First-principles data

Task: estimate the PBE0-D3(BJ)/SMD//B3LYP-D4 result for the attack of aqueous F⁻ on the oxide of SiGe (modeled by the Ge(OH)F2-OSiH3 cluster) with rupture of the Ge–O bond (associative pathway, second alternative to the lowest one located, 3 additional explicit waters, etchant concentration 1 mol/L) (remark: this method missed its lab check).
Answer: Gibbs energy barrier at 25 °C (largest rise from the reactants or any minimum reached first) 35.6 kJ/mol